Within transition-state theory on optB88-vdW//r2SCAN+rVV10 (no better than guessing on published processes), the initial uptake of bis(cyclopentadienyl)dihydridomolybdenum with no inhibitor on clean (110) surface of molybdenum in comparison with amorphous TiO2 bearing 4.1 OH per square nanometer (10 Pa precursor partial pressure) (remark: r2SCAN+rVV10 missed its lab check on sticking probabilities; first steps on ideal surfaces, not a film's selectivity; one patch of a glass that a learned potential made; the limits are for a further step that takes 1 s or no time; this approach missed its lab check on selectivity; uptake on Mo(110) may be too high) is found to have a lower limit of log10 of the uptake rate on Mo(110) over that on TiO2 (150 °C) of 0.0, a lower limit of log10 of the uptake rate on Mo(110) over that on TiO2 (250 °C) of 0.0, a upper limit of log10 of the uptake rate on Mo(110) over that on TiO2 (150 °C) of 1.4 and a upper limit of log10 of the uptake rate on Mo(110) over that on TiO2 (250 °C) of 1.8.